stannite ZnCu₂SiTe₄, electrons by HSE06 + SOC -> Seebeck coefficient (1e+18 cm⁻³ doping, 600 K) -475 μV K⁻¹, Seebeck coefficient (1e+19 cm⁻³ doping, 600 K) -282 μV K⁻¹, Seebeck coefficient (1e+20 cm⁻³ doping, 600 K) -120 μV K⁻¹, Seebeck coefficient (1e+21 cm⁻³ doping, 600 K) -54 μV K⁻¹